With ωB97X-D3(BJ), we obtain for the transition state of the gas-phase silylation Ta((CH3)3CN)(N(CH3)2)3 + SiH4 → Ta((CH3)3CN)(N(CH3)2)2(SiH3) + HN(CH3)2 (singlet pathway) a Ta-N distance (breaking bond) of 2.13 Å, a Ta-N Mayer bond order (breaking bond) of 0.64, a H-Si distance (breaking bond) of 1.96 Å, a H-Si Mayer bond order (breaking bond) of 0.61, a Ta-Si distance (forming bond) of 3.96 Å and a Ta-Si Mayer bond order (forming bond) of 0.17.

With ωB97X-D3(BJ), we obtain for gaseous Ta(NEtMe)3⁺ (doublet, cation of: tris(ethylmethylamido)tantalum) a Ta-N distance (center to ligand) of 1.929 Å, a smallest N-Ta-N angle of 118 degrees and a largest N-Ta-N angle of 120 degrees.

Calculations on gaseous Ta(NtBu)Cl3⁺ (doublet, cation of: (tert-butylimido)trichlorotantalum) with ωB97X-D3(BJ) yield a Ta-N distance of 1.846 Å, a shortest Ta-Cl distance (center to ligand) of 2.226 Å, a longest Ta-Cl distance (center to ligand) of 2.233 Å, a smallest Cl-Ta-Cl angle of 109 degrees, a largest Cl-Ta-Cl angle of 114 degrees and a smallest Cl-Ta-N angle of 106 degrees.

With ωB97X-D3(BJ), we obtain for TaCl5 + (CH3)2NNH2 → Ta(CH3N(CH3)NH)Cl4 + HCl (protonolysis, gas phase) a Ta-N distance (new bond in the first product) of 1.93 Å, a Ta-N Mayer bond order (new bond in the first product) of 1.64, a Hirshfeld charge on the Ta in the first product of 0.61 e, a H-Cl distance (new bond in the second product) of 1.28 Å and a H-Cl Mayer bond order (new bond in the second product) of 0.99.

Calculations on gaseous Ta(NtBu)Br⁺ (doublet, cation of: bromo(tert-butylimido)tantalum) with ωB97X-D3(BJ) yield a Ta-N distance of 1.711 Å, a Ta-Br distance of 2.361 Å and a Br-Ta-N angle of 105 degrees.

With ωB97X-D3(BJ), we obtain for gaseous Ta(NMe2)3⁺ (doublet, cation of: tris(dimethylamido)tantalum) a Ta-N distance (center to ligand) of 1.927 Å and a N-Ta-N angle of 119 degrees.

Calculations on gaseous Ta(NMe2)4 (name: tetrakis(dimethylamido)tantalum) with ωB97X-D3(BJ) yield a Ta-N distance (center to ligand) of 2.000 Å, a smallest N-Ta-N angle of 108 degrees and a largest N-Ta-N angle of 110 degrees.

With ωB97X-D3(BJ), we obtain for gaseous Ta(NtBu)H2⁻ (triplet, anion of: (tert-butylimido)dihydridotantalum) (remark: a ground state's spin is unsure) a Ta-N distance of 1.808 Å, a Ta-H distance (center to ligand) of 1.898 Å, a H-Ta-H angle of 122 degrees and a H-Ta-N angle of 119 degrees.